HSE06 predicts that vanadium replacing zirconium in monoclinic zirconium dioxide (charge -1, spin 1, about C1 symmetry, nucleus: O with 2 Zr at 2.03 to 2.05 Å and 1 V at 2.05 Å, 2.05 Å from the atom with the most spin) (remark: the sign means little, as η is near 1) has a quadrupolar coupling constant χ of oxygen-17 of -1.03 MHz and a nuclear quadrupole coupling asymmetry η of 1.

DD-PBE0 on HSE06 geometries predicts that a F_O-F_O pair in periclase (magnesium oxide) (charge +1, spin 1/2, about D2h symmetry, nucleus: O with 6 Mg at 2.09 to 2.12 Å, 3.64 Å from the atom with the most spin, mean of 8 alike) (remark: this charge is never the stable one; the sign means little, as η is near 1) has a quadrupolar coupling constant χ of oxygen-17 of -0.20 MHz.